Calculations on Tl2Mn3Br8 (space group C2/m) with r²SCAN+U+rVV10 shifted to the HSE06 gap yield a refractive index at long wavelengths of 1.97, an electronic permittivity of 3.88, a refractive index at 589 nm of 2.03, a birefringence at long wavelengths of 0.071, a birefringence at 589 nm of 0.084 and a Abbe number of 22.
Calculations on ZnCrRhO4 (space group Imma, orthorhombic) with r²SCAN+U yield an energy of formation of -1.75 eV per atom.
Calculations on Ni12AlGe3 (space group P4/mmm, tetragonal) with r²SCAN yield a net moment of 0.10 μB per atom.
Calculations on C12H8Cu3N14O6 (space group P-1) with HSE06 yield a calculated least direct gap of 3.18 eV.
With r²SCAN, we obtain for BaRhPdSn2 (space group P4/nmm, tetragonal) a width of hyperbolic range of 0.00 eV and a mean interband ε2 from 800 to 2500 nm of 35.
With r²SCAN, we obtain for PdInSn (space group Fmmm, orthorhombic) an interband ε2 (0.5 eV) of 70, an interband ε2 (0.75 eV) of 50, an interband ε2 (1 eV) of 37, an interband ε2 (1.25 eV) of 31, an interband ε2 (1.5 eV) of 32 and an interband ε2 (2 eV) of 24.
Calculations on K5SbO5 (space group C2, monoclinic) with r²SCAN shifted to the HSE06 gap yield a refractive index at 589 nm (along b) of 1.67, a refractive index at 589 nm (at 20° from a) of 1.73 and a refractive index at 589 nm (at 41° from c) of 1.75.
With r²SCAN, we obtain for LaPdGe2 (space group Cmcm, orthorhombic) a calculated band gap of 0.00 eV.
With r²SCAN, we obtain for MgHfIrAl (space group F-43m, cubic) an elastic constant (C11) of 205 GPa, an elastic constant (C12) of 134 GPa and an elastic constant (C44) of 115 GPa.
Calculations on La5Mg4Ga (space group P4/mmm, tetragonal) with r²SCAN yield an energy of formation of -0.22 eV per atom.
Calculations on Pd2PtCu5 (space group I4/mmm, tetragonal) with r²SCAN yield a volume of 12.9 Å³ per atom.
With r²SCAN, we obtain for Ti2Pd9Te (space group P4/mmm, tetragonal) an electrons per atom (filled shells, Ti 3d) of 2.6, a band centre from the Fermi level (filled shells, Ti 3d) of -2.63 eV, an electrons per atom (filled shells, Pd 4d) of 9.3, a band centre from the Fermi level (filled shells, Pd 4d) of -3.03 eV, an electrons per atom (filled shells, Te 5s) of 1.8 and a band centre from the Fermi level (filled shells, Te 5s) of -12.21 eV.
With r²SCAN shifted to the HSE06 gap, we obtain for Ra2CuWO6 (space group I4/mmm) a refractive index at long wavelengths of 2.19, an electronic permittivity of 4.80, a refractive index at 589 nm of 2.28, a birefringence at long wavelengths of 0.200, a birefringence at 589 nm of 0.274 and a Abbe number of 16.
With r²SCAN+U, we obtain for MnIn(BF4)2 (space group P-3m1, trigonal) a hole mass (in the ab plane) of 7.6 m_e and a hole mass (along c) of 0.12 m_e.
Calculations on Ca3Ni6SiB2 (space group R-3m) with r²SCAN yield an interband ε2 (0.5 eV) of 71, an interband ε2 (0.75 eV) of 52, an interband ε2 (1 eV) of 39, an interband ε2 (1.25 eV) of 29, an interband ε2 (1.5 eV) of 22 and an interband ε2 (2 eV) of 11.
With r²SCAN+U, we obtain for FeScF6 (space group Fm-3m, cubic) a largest spin moment within a sphere of 4.12 μB.